r2SCAN+D4 predicts that Bi2 Ga1 S6 Sb1 (R3m, #160) (pressurized to 3 GPa) has a directionally averaged hole effective mass (harmonic mean) of 0.406 m0.

HSE06 predicts that La2Pd3PtAgGa3 (Cm) (-2% biaxial strain in the (001) plane) has a calculated electronic band gap of 0.00 eV.

HSE06 gives Bi2 Mg1 Mn4 Pd8 Zn1 (C2/m, #12) a magnetic moment per atom of 1.18 μB/atom.

PET-OMAD-S+D3(BJ) (machine-learned potential) gives C$_5$H$_6$O$_2$ (P2$_1$/c, #14) (pressurized to 3 GPa) a lowest Γ-point phonon frequency excluding acoustic modes (imaginary reported as negative) of 55.65 cm⁻¹.